Simulation summary

ωB97X-D3(BJ) gives the gas-phase abstraction pathway from AlH(CH₃)₂ + CH₃ to Al(CH₃)₂ + CH₄ an Al–H interatomic distance for the bond that reacts in the first reactant of 1.59 Å, a MBO of the reacting Al–H bond in reactant 1 of 0.94 and an atomic charge of Al in the first reactant from Hirshfeld population analysis of 0.55 e.
ωB97X-D3(BJ) predicts that AlH(CH₃)₂ + SiF₂ → Al(SiHF₂)(CH₃)₂ (insertion, gas phase) has a r_Al–H (broken bond, product geometry) of 3.46 Å, a Mayer's bond order for the ruptured aluminum-hydrogen bond in the reaction product of 0.00, a length of the newly formed Al–Si bond in the product of 2.47 Å, an Al-Si Mayer BO (bond formed, product) of 0.86, a length of the newly formed Si–H bond in the product of 1.49 Å and a Si-H Mayer BO (bond formed, product) of 0.93.